Formula	Space group	Method	Result
Sr₂GdWO₆ (strontium gadolinium tungsten oxide)	C2/m	r2SCAN+U	EFG tensor eigenvalue Vzz for Sr -3.77 ×10²¹ V/m²; Sr-site field-gradient asymmetry parameter 0.23; size of the Sr NMR quadrupolar coupling CQ 27.8 MHz; highest NQR transition frequency for Sr 4.61 MHz; EFG tensor eigenvalue Vzz for Gd -8.98 ×10²¹ V/m²; Gd-site field-gradient asymmetry parameter 0.97
BaIrO4	P-1	r2SCAN	EFG tensor eigenvalue Vzz for Ba 8.91 ×10²¹ V/m²; Ba-site field-gradient asymmetry parameter 0.07; size of the Ba NMR quadrupolar coupling CQ 50.8 MHz; highest NQR transition frequency for Ba 25.4 MHz
MgFe₂RuC (magnesium iron ruthenium carbide)	P4/mmm	r2SCAN	EFG tensor eigenvalue Vzz for Mg 1.03 ×10²¹ V/m²; Mg-site field-gradient asymmetry parameter 0.49; size of the Mg NMR quadrupolar coupling CQ 4.95 MHz; highest NQR transition frequency for Mg 1.42 MHz; EFG tensor eigenvalue Vzz for Fe -12.3 ×10²¹ V/m²; Fe-site field-gradient asymmetry parameter 0.53
NaAgSnI₄ (sodium silver tin iodide)	Imma	r2SCAN+rVV10	EFG tensor eigenvalue Vzz for Sn -3.08 ×10²¹ V/m²; Sn-site field-gradient asymmetry parameter 0.35
CuSrAsSe₃	P2₁/m	r2SCAN	EFG tensor eigenvalue Vzz for Sr -3.13 ×10²¹ V/m²; Sr-site field-gradient asymmetry parameter 0.93; size of the Sr NMR quadrupolar coupling CQ 23.1 MHz; highest NQR transition frequency for Sr 3.56 MHz; EFG tensor eigenvalue Vzz for Cu 2.13 ×10²¹ V/m²; Cu-site field-gradient asymmetry parameter 0.18
intermetallic Ba₂NiRhGa₆	R3̄m	r2SCAN	EFG tensor eigenvalue Vzz for Ba -7.27 ×10²¹ V/m²; Ba-site field-gradient asymmetry parameter 0.00; size of the Ba NMR quadrupolar coupling CQ 41.5 MHz; highest NQR transition frequency for Ba 20.7 MHz; EFG tensor eigenvalue Vzz for Ni 2.45 ×10²¹ V/m²; Ni-site field-gradient asymmetry parameter 0.00
intermetallic YIr₂Ga₂	I4/mmm	r2SCAN	EFG tensor eigenvalue Vzz for Y -8.61 ×10²¹ V/m²; Y-site field-gradient asymmetry parameter 0.00; EFG tensor eigenvalue Vzz for Ga 2.12 ×10²¹ V/m²; Ga-site field-gradient asymmetry parameter 0.00; size of the Ga NMR quadrupolar coupling CQ 8.76 MHz; highest NQR transition frequency for Ga 4.38 MHz
VCsAt₃	P6₃/mmc	r2SCAN+rVV10	EFG tensor eigenvalue Vzz for Cs 2.69 ×10²¹ V/m²; Cs-site field-gradient asymmetry parameter 0.00; size of the Cs NMR quadrupolar coupling CQ 0.223 MHz; highest NQR transition frequency for Cs 0.048 MHz; EFG tensor eigenvalue Vzz for V -0.167 ×10²¹ V/m²; V-site field-gradient asymmetry parameter 0.05
FrPu₂Cl₇ (francium plutonium chloride)	Cmmm	r2SCAN+U	EFG tensor eigenvalue Vzz for Fr -9.73 ×10²¹ V/m²; Fr-site field-gradient asymmetry parameter 0.72
K4PdPu3O12	Im-3m	r2SCAN+U	EFG tensor eigenvalue Vzz for K 0.052 ×10²¹ V/m²; K-site field-gradient asymmetry parameter 0.84; size of the K NMR quadrupolar coupling CQ 0.076 MHz; highest NQR transition frequency for K 0.042 MHz
Ba5Tm8Zn4O21	I4/m	r2SCAN	EFG tensor eigenvalue Vzz for Zn 4.03 ×10²¹ V/m²; Zn-site field-gradient asymmetry parameter 0.29; size of the Zn NMR quadrupolar coupling CQ 11.9 MHz; highest NQR transition frequency for Zn 3.51 MHz
Mn₂Ni₃Si (manganese nickel silicide)	P6₃/mmc	r2SCAN	EFG tensor eigenvalue Vzz for Mn -2.48 ×10²¹ V/m²; Mn-site field-gradient asymmetry parameter 0.00; size of the Mn NMR quadrupolar coupling CQ 19.8 MHz; highest NQR transition frequency for Mn 5.94 MHz; EFG tensor eigenvalue Vzz for Ni -2.84 ×10²¹ V/m²; Ni-site field-gradient asymmetry parameter 0.16